Computed values

Mn2AgSnTe4 (I-42m) | MACE-MPA-0 (machine-learned potential) | volume 34.5 Å³/atom